Computed values

At the r2SCAN+U shifted to the HSE06 gap level, rhombohedral Cl₆CoLi₂Mg [R3] shows a refractive index at long wavelengths of 1.76, an electronic permittivity of 3.11, a refractive index at 589 nm of 1.79, a birefringence at long wavelengths of 0.002, a birefringence at 589 nm of 0.004 and a Abbe number of 43.

At the DFT (r2SCAN) level, BaZnGa [Imm2] shows a permittivity at 633 nm (ε1) of 2.1 and a permittivity at 633 nm (ε2) of 22.

According to DFT (r2SCAN), tetragonal Hf₂NbSn [P4/mmm] has a mean Bader charge (Hf) of 0.82 e, a mean Bader charge (Nb) of -0.42 e and a mean Bader charge (Sn) of -1.22 e.

According to DFT (r2SCAN), tetragonal CaCrP₂Rh [I4̄m2] has a log moment slope with log volume of 0.91 and a hydrostatic bulk modulus of 111 GPa.

At the DFT (r2SCAN) level, triclinic AgO₁₄P₄Ru₂ [P1̄] shows an electrons per atom (filled shells, O 2p) of 4.8 and a band centre from the Fermi level (filled shells, O 2p) of -5.25 eV.

At the DFT (r2SCAN) level, tetragonal CMn₆NSn₂ [P4/mmm] shows a states at the Fermi level of 0.33 per eV per atom.

At the DFT (r2SCAN) level, triclinic In₃Mg₂Sc [P1̄] shows a resistivity times mean free path along worst axis of 21.8 ×10⁻¹⁶ Ω m².

According to DFT (r2SCAN), double perovskite O₆OsSr₂Y has a shear modulus of 72.8 GPa, a Young's modulus of 189 GPa, a Poisson ratio of 0.29, a density of 6.63 g/cm³, a hydrostatic bulk modulus of 153 GPa and a universal anisotropy index of 0.37.

According to DFT (r2SCAN), orthorhombic AlGa₃Hf₃ [Cmcm] has a volume of 17.9 Å³/atom.

At the DFT (r2SCAN) level, La2Mg3Pd2Al [Cm] shows a states at the Fermi level per eV per atom of its element (La 5d) of 0.87, a states at the Fermi level per eV per atom of its element (La 4f) of 0.083, a states at the Fermi level per eV per atom of its element (Pd 4d) of 0.11 and a states at the Fermi level per eV per atom of its element (Al 3p) of 0.53.

At the DFT (r2SCAN) level, hexagonal Cu₂Rh₃Y [P6/mmm] shows a log moment slope with log volume of 18.7 and a hydrostatic bulk modulus of 166 GPa.

At the r2SCAN+rVV10 shifted to the HSE06 gap level, K2Y2ZrS6 [C2/m] shows a refractive index at 589 nm (perpendicular to the ab plane) of 2.23, a refractive index at 589 nm (along a) of 2.44 and a refractive index at 589 nm (along b) of 2.45.